Computed values

Task: estimate the GGA-PBEsol result for MnPdPt2O6 [Cmmm] (remark: not the ground state).
Answer: magnetic moment 0.48 μB per atom

Task: estimate the GGA-PBEsol result for Cd2SiO4 [I-42d].
Answer: formation energy -1.87 eV per atom